First-principles data

r2SCAN+rVV10 gives the (110) surface of TiFeCoAl (F-43m) (no spin) a work function Φ of 4.6 eV.